Calculated properties

## clean TiN(100) surface, reaction [C4H9S]* + SiH3(NSi2H6) → NSi2H6* + [C4H9S]SiH3 at a full inhibitor layer of butanethiol (bound by BuSH → C4H9S* + ½ H2; 5.6 per nm²), less one molecule per cell,, supercell area of 1.78 nm²
r2SCAN+rVV10 results
remark: not checked against measurements; a higher saddle may lie on the way; an unconfirmed saddle; other bonds change too; the reference layer relaxed to a lower form
TS energy relative to separated reactants: 1.45 eV